r2SCAN+rVV10 gives H2 adsorbed on hydroxylated monoclinic ZrO2(-111), with 4.5 bridging OH per nm², carrying the product of Ru(acac)2(CO)2 → Ru(acac)(CO)2* + acac* (1.33 nm² of surface per supercell) (remark: not checked against measurements; the precursor's own reaction is doubtful) an adsorption energy for molecular (undissociated) adsorption, negative if favourable of -0.08 eV.
rev-vdW-DF2//r2SCAN+rVV10 gives MoF6 adsorbed on bare CoSi2(111), ending in a Si-Co-Si trilayer (1.10 nm² cell) (remark: not checked against measurements; includes a rearrangement of the surface; the adsorbed molecule has a nearly broken bond) an adsorption energy for molecular (undissociated) adsorption, negative if favourable of -1.53 eV.